Simulation summary

| Compound | Case | Theory | Remark | Rigid-host harmonic frequency ω of guest mode 7 (in descending order of frequency) [cm-1] | Rigid-host harmonic frequency ω of guest mode 8 (in descending order of frequency) [cm-1] | Rigid-host harmonic frequency ω of guest mode 9 (in descending order of frequency) [cm-1] | Rigid-host harmonic frequency ω of guest mode 10 (in descending order of frequency) [cm-1] | Rigid-host harmonic frequency ω of guest mode 11 (in descending order of frequency) [cm-1] | Rigid-host harmonic frequency ω of guest mode 12 (in descending order of frequency) [cm-1] |
|---|---|---|---|---|---|---|---|---|---|
| amorphous SiO2 | one CH4 molecule, at one cell's lowest site, centred 3.01 Å from the nearest atom of the undisturbed glass, closest contact H to O 2.68 Å, at rest | r²SCAN+rVV10 | a learned potential made the glass | 1320 | 1310 | 1300 | 230 | 180 | 160 |